compound, symmetry, system, functional, result, experimental value
anhydrite (calcium sulfate), Cmcm, "+1% (100) biaxial strain, out-of-plane dimension fixed", PBEsol, lowest zone-center optical phonon frequency (negative if imaginary) 64.48 cm^-1; average ε∞ 2.720; static refractive index n(0) averaged over directions 1.649, "unstrained CaSO4 (Cmcm): refractive index 1.57 (anhydrous); unstrained CaSO4 (anhydrite, Cmcm): electronic permittivity 2.5 (polycrystal, optical frequencies)"
KBiS2, R-3m, on the lattice of TlBiS2, SevenNet-l3i5 (machine-learned potential), lowest zone-center optical phonon frequency (negative if imaginary) 63.82 cm^-1, -
Zr4O7S, Pmm2, -, MACE-MPA-0 (machine-learned potential), lowest zone-center optical phonon frequency (negative if imaginary) -115.6 cm^-1, -
PdAg₃, I4/mmm, uniaxial strain ∥ [001]: +1.5%, PBE, lowest zone-center optical phonon frequency (negative if imaginary) 110.7 cm^-1, -
NbWS₄, -, "freestanding sheet, in-plane εxx = εyy = +0.8%", r2SCAN, lowest zone-center optical phonon frequency (negative if imaginary) 133.6 cm^-1, -
BaSrHfNbO₆, Pmmm, -, vdW-DF2, lowest zone-center optical phonon frequency (negative if imaginary) -44.12 cm^-1, -
Ga₅AlSb₆, Cm, -, PET-OMat-S (machine-learned potential), lowest zone-center optical phonon frequency (negative if imaginary) 42.35 cm^-1, -
ZrTa, P-3m1, -, PBEsol, lowest zone-center optical phonon frequency (negative if imaginary) -95.54 cm^-1, -